ScInO$_3$ (space group R3c) was studied in DFT-PBEsol, where its mean clamped-ion dielectric constant equals 4.832, its long-wavelength index of refraction (isotropic average) equals 2.198 and its birefringence (n$_e$ − n$_o$) equals -0.069.
The (110) surface of CaV2O6 (space group C2/m) (13.8 Å film) was studied in DFT-PBE, where its γ$_{surf}$ equals 0.4 J m⁻².